DFT results

Within PBE+D3(BJ), pyrite-type ruthenium disulphide (Pa3̄, No. 205) (started as P1) is found to have a ΔE relative to the pyrite structure of 0.000 meV per atom. Within LDA (VWN), RuSe₂ (ruthenium diselenide) (P3̄m1, No. 164) (remark: doubtful: it includes the strain energy of another functional's geometry) is found to have a ΔE relative to the pyrite structure of 331.9 meV per atom.